First-principles data

Formula & System & Method & Remark & Passivation reaction energy (negative if exothermic) exchanging atoms with H2 molecules (Fermi level at mid-gap of amorphous InGaZn4O7) [eV] \\
\hline
O-site N with added H close to the a-Al₂O₃/a-InGaZn₄O₇ interface & 6.4 Å into the a-InGaZn₄O₇ from interface 1 & HISS & one site in one model; includes a wider rearrangement of the stack; its depth differs with its charge; not checked against measurements & -1.81 \\